{"formula": "MoI4 adsorbed on Mo/Si-terminated tetragonal MoSi2(110)", "xc": "rev-vdW-DF2", "smallest bond length between Mo of the adsorbate and Si of the surface [Å]": 2.50, "shortest Mo(adsorbate)–Mo(surface) bond length [Å]": 3.15, "smallest bond length between I of the adsorbate and Mo of the surface [Å]": 2.84, "smallest bond length between I of the adsorbate and Si of the surface [Å]": 3.07, "r_max(Mo–I), adsorbate-internal bonds [Å]": 2.88}